Computed values

Compound & Space group & Functional & Remark & net magnetization [μB per atom] \\
\hline
Rb2NaGdCl6 & P21/c & r²SCAN+rVV10 & the magnetic order is undecided & 0.7 \\
CuC2S2 & P6/mmm & r²SCAN+rVV10 & - & 0.0 \\